Calculated properties

At the DFT (r2SCAN) level, HfZrTi<sub>2</sub>O<sub>8</sub> (P422) (-1.5% strain applied along the [110] axis) shows a cell volume per atom of 10 Å³/atom.
At the DFT-LDA level, Sn2AsBr (Amm2) (+3% uniaxial strain along [100]) shows a cell volume per atom of 26 Å³/atom.